[MACE-MPA-0 (machine-learned potential)] TaSnC2 (P-4m2) (remark: without LO-TO splitting): highest Γ-point phonon frequency = 500 cm⁻¹
[PBE] Sc4YN5 (I4/mmm) (remark: without LO-TO splitting): highest Γ-point phonon frequency = 617 cm⁻¹
[PW91] CoAgZn2 intermetallic (P4/mmm, tetragonal), -1% biaxial strain in the (001) plane (remark: without LO-TO splitting): highest Γ-point phonon frequency = 225 cm⁻¹
[PET-OMat-S (machine-learned potential)] magnesium mercury telluride Mg2HgTe3 (I-4m2, tetragonal) (remark: without LO-TO splitting): highest Γ-point phonon frequency = 266 cm⁻¹